compound; space group; theory; result
NaPbIrI6; P312; r2SCAN meta-GGA; net moment 0.0 μB per atom
In12Ga11Si2P23; No. 1; r²SCANh; "calculated band gap with spin-orbit coupling 1.71 eV; density 4.43 g/cm³; energy above competing phases 39 meV/atom"